Q: What does r2SCAN with HSE06 band edges give for a vacant As site (VAs) in tilasite (CaMg(AsO₄)F)?
A: The (0/1−) level relative to the valence band maximum is 3.59 eV, the (0/1−) level's depth below the conduction band minimum is 2.72 eV, the (1−/2−) level relative to the valence band maximum is 4.04 eV, the (1−/2−) level's depth below the conduction band minimum is 2.27 eV, the (2−/3−) level relative to the valence band maximum is 4.29 eV and the (2−/3−) level's depth below the conduction band minimum is 2.03 eV.

Q: What does r2SCAN with HSE06 band edges give for Se vacancy in CuAlSeS (space group I212121)?
A: The no. of unpaired e⁻ (charge +2) is 0.00, the no. of unpaired e⁻ (charge 0) is 0.00, the no. of unpaired e⁻ (charge -1) is 1 and the no. of unpaired e⁻ (charge -2) is 0.00.

Task: estimate the r2SCAN+rVV10 result for the (010) surface plane of Ag₂SnSe₃ (space group Imm2) (AgSe termination above SnSe).
Answer: Δz of surface Ag (positive away from the slab center) -0.67 angstrom and Δz of surface Se (positive away from the slab center) 0.09 angstrom

Task: estimate the r2SCAN meta-GGA result for the (001) surface plane of YIrAl (space group Pnma) (Y termination above Ir).
Answer: directionally averaged tensile surface stress 1.2 N/m